Simulation summary

| formula | space group | functional | V/N [Å³ per atom] |
|---|---|---|---|
| V2Cr6Mn | C2/m, No. 12 | r²SCAN | 13.0 |